We ran HSE06 on Be₂S₁₆Si₇ [I4̄2m] and found that its theoretical smallest valence-to-conduction band separation at the same k-point is 4.03 eV, its density is 2.08 g cm⁻³ and its formation energy ΔEcp relative to the most competing phases is 40 meV atom⁻¹. We ran HSE06 on O₅TaV [Pnma] and found that its theoretical smallest valence-to-conduction band separation at the same k-point is 3.56 eV. When Bi₃O₆Sm [R3] is calculated with HSE06 (remark: 4f levels left out), the theoretical smallest valence-to-conduction band separation at the same k-point is 3.53 eV and the theoretical energy gap including spin-orbit interaction is 2.98 eV. We ran r2SCANh on delafossite CuRhO2 [R-3m] and found that its theoretical smallest valence-to-conduction band separation at the same k-point is 2.52 eV, its density is 7.10 g cm⁻³ and its formation energy ΔEcp relative to the most competing phases is -58 meV atom⁻¹.